Computed values

formula & space group & case & theory & remark & result \\
\hline
SiO2 on 4H-SiC(11-20) & - & Si atom (bonded to 2 O at 1.64 Å, 1 C at 2.01 Å and 1 Si at 2.48 Å; 1.6 Å from the defect's centre; 1.3 Å into the amorphous SiO2 from the interface) at an O vacancy (charge 0; 1.7 Å into the amorphous SiO2 from the interface) in a stack & PBEsol ΔSCF on HSE06 geometries & atoms' shifts narrowly missed their lab check; one small model of the interface; the frozen core made Si's shifts 12% too large in test molecules & Si 2p CLS vs. the same atom with the defect absent -0.74 eV; initial-state component of the Si 2p CLS vs. the same atom in the defect-free cell -0.16 eV; contribution of final-state screening to the silicon 2p XPS shift compared with the same atom without the defect -0.58 eV \\
scission of the Si-N bond of Si(NH$_{2}$)(OH)$_{2}$-NHSiH$_{3}$ (a Si3N4 model cluster) by H$_{2}$PO$_{4}$⁻ in aqueous solution & - & with 3 extra explicit water molecules and 1 M etchant, via an associative route other than the lowest route identified & PBE0-D3(BJ)/SMD//B3LYP-D4 & this method missed its lab check; ωB97M-V's Si-N barriers are far below those from measured etch rates & activation free energy at 25 °C (largest rise from the reactants or any earlier minimum) 42.0 kJ mol⁻¹ \\
SiC & P6$_{3}$mc & C recoil, 4H stacking, struck atom on one of the non-equivalent sites with 4 Si first neighbours, 0 K cell of 192 atoms, knock-on direction [-1 0.52 0.48 0.73], tilted 45° from the vector to a bonded neighbour, Si atom 4.3 Å ahead along the recoil line and 0.9 Å off it & r2SCAN molecular dynamics & not checked against measurements; run without spin, though a magnetic state lies lower & total formation energy of the relaxed defects left by a recoil of 27.1 eV 11.72 eV \\
rock-salt MgO & - & Rh$_{\mathrm{Mg}}$ center, charge 0, spin 1/2, about D4h symmetry, nucleus: Mg with 6 O at 1.98 to 2.12 Å, 4.26 Å from the atom with the most spin, mean of 2 alike & PBEsol on HSE06 geometries & the isotropic part lacks core polarization & ²⁵Mg isotropic hyperfine coupling constant -6.67 MHz; anisotropic ²⁵Mg hyperfine coupling constant b (A∥ = a + 2b) -0.49 MHz \\